crystal, space group, system, theory, remark, result
atomic H on N(CH3)2-precovered Mo(321) (3.6 N(CH3)2/nm²), -, periodic surface cell of 1.11 square nanometres, r²SCAN+rVV10//rev-vdW-DF2, the same calculation in rev-vdW-DF2 missed its lab check on clean surfaces, formation energy relative to H2(g) -0.97 eV; weakening of adsorption relative to the clean surface (positive if weaker) -0.08 eV
gaseous GeH2Et2, -, name: diethylgermane, binary-encounter-Bethe (BEB) theory on G0W0 levels//ωB97X-D3(BJ), this method missed its lab check, peak electron-impact TICS 16.7 Å²
hexagonal gallium mononitride, -, "P_N-N_i complex, q = +1, point group C1", PBEsol at r²SCAN's lattice, -, mean P–N distance (defect P to 2 N neighbours) 1.774 angstrom; mean N–Ga distance (defect N to 3 Ga neighbours) 1.912 angstrom
α-quartz silicon(IV) oxide, "P3221, trigonal", "N_O-Na_i complex, charge +1, spin 1/2, about C1 symmetry, nucleus: Na with 5 O at 2.16 to 2.53 Å and 1 N at 2.43 Å, part of the defect, 2.43 Å from the atom with the most spin", r²SCAN on HSE06 geometries, -, C_Q(²³Na) -4.78 MHz; Voronoi atomic spin population ρ -0.002 electrons
ordinary bond between two Si atoms near the boundary between SiO2 and Si0.75Ge0.25(001) epitaxially strained to Si, -, "1.6 Å into the Si0.75Ge0.25 from interface 1, total charge 0, reaction: Si-Si + H2S → Si-SH + H-Si", r²SCAN+rVV10, one path at one site in one model; an end point may not be fully relaxed; the reactants have a lower arrangement; the products have a lower arrangement; not checked against measurements, ΔE_rxn 1.05 eV
"PtCl2(CO)2 + Cl2 → PtCl4(CO)2 (gas phase, oxidative addition)", -, -, transition-state theory with Eckart tunneling on PBE0-D3(BJ)//ωB97X-D3(BJ), the same calculation in ωB97M-V missed its lab check on rates; spin-contaminated; may be far slower at low pressure, "log10 rate constant (cm3 molecule-1 s-1, 100 °C, high-P limit) -41.4; log10 rate constant (cm3 molecule-1 s-1, 200 °C, high-P limit) -35.5; log10 rate constant (cm3 molecule-1 s-1, 300 °C, high-P limit) -31.7; log10 rate constant (cm3 molecule-1 s-1, 400 °C, high-P limit) -28.9"
bare Rh(111), -, "band of the antisymmetric Rh-N stretch of NH bonded to N and two Rh (one mode per cell) at the reacting site after the step N2H4 → NHNH2* + H* (N2H4 dissociates at a bond to H), 1.0 nm² cell", rev-vdW-DF2, not checked against measurements; the product may have lower forms, IR intensity per cell from the dynamic dipole normal to the surface 0.0 km/mol
Al8 As7 Sb1, "F-43m, cubic", "Rh_Al defect, site 16e of an ordered alloy, neighbours 3×As and 1×Sb, ⟨d⟩ = 2.49 Å", r²SCAN with HSE06 band edges, less sure for a partly filled d or f shell, ε(+/0) − E_v 0.65 eV; E_c − ε(+/0) 1.01 eV; ε(0/-) − E_v 1.24 eV; E_c − ε(0/-) 0.42 eV
amorphous In-Ga-Zn-O (In:Ga:Zn = 1:3:2), -, "O atom (bonded to 2 Ga and 1 Zn; 2.81 Å from the defect) at interstitial H (charge -1; as H on metal; nearest metals Ga at 1.6 Å, Zn at 2.3 Å, Zn at 2.4 Å, Ga at 2.7 Å and Zn at 3.1 Å)", LAK on r²SCAN geometries, "such values missed their lab check; a learned potential made the glass; usually not the lowest form at this charge; the sign means little, as η is near 1", oxygen-17 quadrupolar coupling C_Q -2.93 MHz
wurtzite zinc monoxide, -, "Rh_Zn defect, charge +2, spin 1/2, about Cs symmetry, nucleus: Rh with 5 O at 1.89 to 2.05 Å, part of the defect and with the most spin", r²SCAN on HSE06 geometries, "transition-metal guests' couplings missed their lab check; the orbital term is left out, and may be large", isotropic hyperfine constant a_iso of rhodium-103 45.6 MHz; anisotropic ¹⁰³Rh hyperfine constant b (A∥ = a + 2b) 21.4 MHz
SiMe3(NHSiMe3) adsorbed on bare Al(111), -, "adsorbed as the whole molecule, 0.91 per square nanometre", r²SCAN+rVV10, some Bader basins are ill defined, sum of the net atomic Bader charges over the adsorbate -0.09 e
Ge-site vacancy close to the SiO2/Si0.25Ge0.75(001) interface with relaxed Si0.25Ge0.75, -, "distance into Si0.25Ge0.75 from interface 2: 6.1 Å, first coordination shell of 3 Ge and 1 Si", HSE, one site in one model; one charge is only metastable; this method missed its lab check, vertical charge transition level above the Si0.25Ge0.75 VBM (charge -3 → -4) 1.26 eV; E_relax after vertical transition (-3 → -4) 0.16 eV; vertical charge transition level above the Si0.25Ge0.75 VBM (charge -4 → -3) 1.00 eV; E_relax after vertical transition (-4 → -3) 0.10 eV; ΔQ (-3/-4) 2.6 amu^½ Å